When AgAlO2 (Pna21) is calculated with r2SCAN+rVV10, the ΔHf is -2.12 eV/atom.

We ran r2SCAN+rVV10 on Cu2InAlS4 (I-4) and found that its compression modulus is 84 GPa.

When Sb(PO4)(OH) (#2) is calculated with r2SCAN meta-GGA, the shear modulus is 27 GPa and the elastic modulus is 68 GPa.

We ran HSE06 hybrid DFT on LiTl7S8O24F8 (Cm) and found that its V/N is 17.6 Å^3/atom.

We ran r2SCAN meta-GGA on the (11-20) surface of Mn2Fe3Ge (P63/mmc) and found that its work function is 3.72 eV.

When NbSeS (#160) is calculated with r2SCAN+rVV10, the sliding energy barrier is 2.03 meV/Å^2 and the sliding energy barrier (higher value if there are two interlayer gaps) is 2.03 meV/Å^2.

We ran r2SCAN meta-GGA on a Zn2TiO4(1 1 2) slab (#122) and found that its γ_surf is 1.16 J/m2.

When LiCoN (#62) is calculated with r2SCAN meta-GGA, the compression modulus is 68 GPa.

When ScNi (#221) is calculated with r2SCAN meta-GGA, the density ρ is 5.53 g/cc, the energy relative to the most stable decomposition products is -48 meV per atom, the atomisation energy per atom is 4.81 eV/atom and the density of states at the Fermi level is 0.65 per eV per atom.

When the (110) surface of Sc6Co2Al (Immm) is calculated with r2SCAN meta-GGA, the work function is 3.53 eV.

We ran r2SCAN+rVV10 on MgCdSe2 (#115) and found that its donor level depth EC − ED (hydrogenic model) is 38.9 meV, its donor Bohr radius is 23.1 angstrom and its effective static dielectric constant seen by a point charge is 8.0.

We ran r2SCAN meta-GGA on a Mg8Hg4Zn3BeS16(1 0 0) slab (#119) and found that its γ_surf is 0.53 J/m2.

When CaGeSe2 (Pm) is calculated with a fit to the RPA's screening (on r2SCAN's bands), the reciprocal screening length is 1.20 Å⁻¹.

We ran r2SCAN meta-GGA on the N interstitial in NiPt3Si4 (#11) and found that its single-atom nitrogen binding energy in the host is -0.91 eV, its V(host + one N atom) − V(host) is 11.9 Å^3 and its change in the cell's net magnetic moment due to a single nitrogen interstitial is 0.00 Bohr magnetons.

We ran r2SCAN meta-GGA on RbScO2 (P63/mmc) and found that its energy of the next band above the CBM at the same k-point, relative to the CBM is 0.74 eV, its smallest energy separation to the next band among states near the valence band maximum is 0.00 eV, its mh* along the lightest direction is 3.13 m0, its mh* along the heaviest direction is 3.17 m0, its energy separation between the VBM and the opposite-spin valence band edge is 0.00 eV and its VB1–VB2 splitting at the VBM is 0.01 eV.

We ran r2SCAN meta-GGA on InNb6Te8 (#174) and found that its net magnetic moment μ is 0.00 Bohr magnetons per atom.

We ran r2SCAN meta-GGA on Ba2Zr3ReF20 (P1) and found that its density ρ is 4.63 g/cc, its energy relative to the most stable decomposition products is 50 meV per atom and its atomisation energy per atom is 5.53 eV/atom.

When La5CuBi3 (#193) is calculated with r2SCAN meta-GGA, the density ρ is 8.07 g/cc, the energy relative to the most stable decomposition products is 39 meV per atom, the atomisation energy per atom is 4.27 eV/atom and the density of states at the Fermi level is 0.77 per eV per atom.

When the (110) surface of Cu2ZnSiTe2S2 (C2) is calculated with r2SCAN meta-GGA, the γ_surf is 0.32 J/m2.

We ran r2SCAN meta-GGA on a Zr3Zn(1 0 1) slab (#139) and found that its work function is 3.84 eV.

When TlGeI3 (#62) is calculated with r2SCAN+rVV10, the net magnetic moment μ is 0.00 Bohr magnetons per atom.

We ran r2SCAN meta-GGA on cementite-type Pd3P and found that its net magnetic moment μ is 0.00 Bohr magnetons per atom.

When the neutral Ga vacancy in LaPd2Ga (#62) (Ga-rich limit) is calculated with r2SCAN meta-GGA, the defect formation enthalpy ΔHf is 2.02 eV.

We ran LDA against the same mixture relaxed again on LaSn2 (#65) (compare: mixture) and found that its LDA energy relative to the mixture of competing phases is 17 meV per atom.